[PET-MAD-S 1.6 (machine-learned potential)] ordered Sn1.5Ge0.5SiN4 in Pm, #6, -1% isotropic strain within the (001) plane: energy difference ΔE with respect to the unstrained lattice = 2.168 meV atom⁻¹, mean in-plane normal stress in the tension-positive convention = -2.573 GPa
[vdW-DF] Ti2TaNi2PdGe3 in Amm2, #38, -0.75% isotropic strain within the (001) plane: energy difference ΔE with respect to the unstrained lattice = 1.316 meV atom⁻¹, mean in-plane normal stress in the tension-positive convention = -1.835 GPa
[MACE-MPA-0 (machine-learned potential)] neodymium manganese silicide NdMn2Si2 in I4/mmm, #139, uniaxial strain ∥ [110]: +2.25%, transverse dimensions constant: energy difference ΔE with respect to the unstrained lattice = 4.920 meV atom⁻¹, stress along the uniaxial loading direction (positive for tension) = 4.087 GPa
[GFN1-xTB (tight binding)] cobalt platinum nickel silicide CoPtNi2Si4 in Pm, #6, +2% isotropic strain within the (001) plane (remark: doubtful: it relaxed to a cell whose proportions differ from the given one's by over 8%): energy difference ΔE with respect to the unstrained lattice = 5.812 meV atom⁻¹, mean in-plane normal stress in the tension-positive convention = 3.077 GPa
[MACE-MPA-0 (machine-learned potential)] Pd6GeBi in R-3m, #166, +3% isotropic strain within the (0001) plane: energy difference ΔE with respect to the unstrained lattice = 18.13 meV atom⁻¹, mean in-plane normal stress in the tension-positive convention = 5.611 GPa
[Stillinger-Weber (force field)] zinc-blende HgSe in F-43m, +4.5% biaxial strain in the (001) plane, other dimensions held: energy difference ΔE with respect to the unstrained lattice = 37.24 meV atom⁻¹, mean in-plane normal stress in the tension-positive convention = 4.345 GPa
[DFT (PBEsol)] Zn2SnGeO6 in R3, -0.75% biaxial strain in the (10-10) plane: energy difference ΔE with respect to the unstrained lattice = 1.315 meV atom⁻¹, mean in-plane normal stress in the tension-positive convention = -2.531 GPa
[DFT-LDA] Sn4Ge7Si in P3m1, #156, -1.6% isotropic strain within the (0001) plane (remark: doubtful): energy difference ΔE with respect to the unstrained lattice = 6.015 meV atom⁻¹